Calculated properties

With HSE06, we obtain for Mg2LaZn2 in I4/mmm (-3% biaxial strain in the (110) plane) (remark: without LO-TO splitting) a highest Γ-point phonon frequency of 290 cm⁻¹.

Calculations on Li2CdSnTe2Se2 in Fmm2, #42 with TASK (remark: doubtful) yield a directional harmonic mean hole mass ⟨1/m_h*⟩⁻¹ of 0.806 m_e.